At the LDA level, KSrHgBi (F-43m) shows a hole mass (harmonic mean over directions) of 0.608 m_e.
At the TASK level, Hf1 Mg6 O8 (Fm-3m, #225) (remark: doubtful) shows a hole mass (harmonic mean over directions) of 2.025 m_e.
According to r2SCAN, Ba2 Ga4 S1 Se3 Te4 (Pm, #6) has a hole mass (harmonic mean over directions) of 0.669 m_e, a highest zone-centre vibration of the computed cell of 334.6 cm⁻¹ and an energy of mixing from BaGa2Se2Te2 and BaGa2S2Te2 in the Cccm structure of -0.013 meV/atom.
According to r²SCAN+D4, CsLiSO4 (F-43m) (remark: doubtful) has a hole mass (harmonic mean over directions) of 2.838 m_e.
According to r²SCAN+D3(BJ), I6 Na2 Te1 (P-31m, #162) (remark: doubtful) has a hole mass (harmonic mean over directions) of 2.059 m_e.
At the PBEsol level, MgCu2ZrTe4 (I-42m) shows a hole mass (harmonic mean over directions) of 0.896 m_e.
According to r2SCAN, Ca1 Ge1 Te2 (P4/mmm, #123) has a hole mass (harmonic mean over directions) of 0.086 m_e.
According to PBEsol, Cu2GaAlO4 (Pnnm) (remark: doubtful: two programs disagree under PBEsol) has a hole mass (harmonic mean over directions) of 5.784 m_e.
According to MVS, Hg5 Mg1 S5 Se1 (Cm, #8) has a hole mass (harmonic mean over directions) of 0.312 m_e.
At the LDA level, Zn2SeTe (P3m1) shows a hole mass (harmonic mean over directions) of 0.178 m_e.
According to PBEsol, Li2 Nb2 O1 Se3 (P3m1, #156) has a hole mass (harmonic mean over directions) of 0.917 m_e.
According to r2SCAN, Ag2PbSnCl6 (R3) (remark: doubtful) has a hole mass (harmonic mean over directions) of 1.637 m_e.
According to r2SCAN, Sb1 Sr1 Zn1 (C2/m, #12) has a hole mass (harmonic mean over directions) of 0.375 m_e.
According to HLE16, BeZnTeSe (Cc) has a hole mass (harmonic mean over directions) of 0.423 m_e.
According to PBEsol, As1 In3 P2 Te3 Zn3 (Cm, #8) has a hole mass (harmonic mean over directions) of 0.188 m_e, a shear modulus (Hill average) of 26.25 GPa, a Young's modulus (Hill average) of 68.08 GPa, a highest zone-centre vibration of the computed cell of 324.0 cm⁻¹, an energy of mixing from ZnInAsTe and ZnInPTe in the R3m structure of -0.004 meV/atom and a Poisson's ratio (Hill average) of 0.297.
According to LDA (VWN), Ag1 Br6 Li1 Te1 (R3, #146) (remark: doubtful) has a hole mass (harmonic mean over directions) of 2.234 m_e.